Calculated properties

- BaSrAgSb (#216): r2SCAN+rVV10 highest phonon frequency 131 cm-1, highest longitudinal phonon frequency at gamma 129 cm-1, mean phonon frequency 77 cm-1, Debye temperature of the mean phonon frequency 148 K, widest phonon gap 0 cm-1, zero point energy 14.3 meV/atom
- KTeOF3 (P42/n): DFT (r2SCAN) highest phonon frequency 708 cm-1, mean phonon frequency 251 cm-1, Debye temperature of the mean phonon frequency 482 K, widest phonon gap 106 cm-1, zero point energy 46.8 meV/atom, isochoric specific heat at 298 K 0.535 J/(g K)
- ZnVO3 (#63): r2SCAN+U highest phonon frequency 1058 cm-1, highest longitudinal phonon frequency at gamma 1055 cm-1, mean phonon frequency 373 cm-1, Debye temperature of the mean phonon frequency 715 K, widest phonon gap 258 cm-1, zero point energy 69.4 meV/atom
- FeAsP (#31): DFT (r2SCAN) highest phonon frequency 486 cm-1, highest longitudinal phonon frequency at gamma 486 cm-1, mean phonon frequency 281 cm-1, Debye temperature of the mean phonon frequency 540 K, widest phonon gap 0 cm-1, zero point energy 52.3 meV/atom
- LiDyP4O12 (lithium dysprosium tetraphosphate) (#15): DFT (r2SCAN) highest phonon frequency 1347 cm-1, highest longitudinal phonon frequency at gamma 1338 cm-1, mean phonon frequency 530 cm-1, Debye temperature of the mean phonon frequency 1017 K, widest phonon gap 106 cm-1, zero point energy 98.6 meV/atom
- Mn2P2S7 (#5): DFT (r2SCAN) highest phonon frequency 626 cm-1, highest longitudinal phonon frequency at gamma 619 cm-1, mean phonon frequency 256 cm-1, Debye temperature of the mean phonon frequency 491 K, widest phonon gap 52 cm-1, zero point energy 47.6 meV/atom
- Ca3Ga2P4 (Pnnm): DFT (r2SCAN) highest phonon frequency 379 cm-1, highest longitudinal phonon frequency at gamma 379 cm-1, mean phonon frequency 208 cm-1, Debye temperature of the mean phonon frequency 398 K, widest phonon gap 0 cm-1, zero point energy 38.6 meV/atom
- Sr2F5 (#72): DFT (r2SCAN) (remark: has imaginary modes; may be too low, without LO-TO splitting) highest phonon frequency 352 cm-1
- VBe12 (vanadium beryllide) (#139): DFT (r2SCAN) highest phonon frequency 901 cm-1, mean phonon frequency 508 cm-1, Debye temperature of the mean phonon frequency 975 K, widest phonon gap 0 cm-1, zero point energy 94.6 meV/atom, isochoric specific heat at 298 K 1.26 J/(g K)
- Cu3N (copper nitride) (#221): DFT (r2SCAN) (remark: may be too low, without LO-TO splitting) highest phonon frequency 668 cm-1
- LaNiBi (#216): DFT (r2SCAN) highest phonon frequency 150 cm-1, highest longitudinal phonon frequency at gamma 145 cm-1, mean phonon frequency 103 cm-1, Debye temperature of the mean phonon frequency 198 K, widest phonon gap 0 cm-1, zero point energy 19.2 meV/atom
- Sc2Se3 (scandium(III) selenide) (#12): DFT (r2SCAN) highest phonon frequency 313 cm-1, highest longitudinal phonon frequency at gamma 312 cm-1, mean phonon frequency 164 cm-1, Debye temperature of the mean phonon frequency 315 K, widest phonon gap 0 cm-1, zero point energy 30.5 meV/atom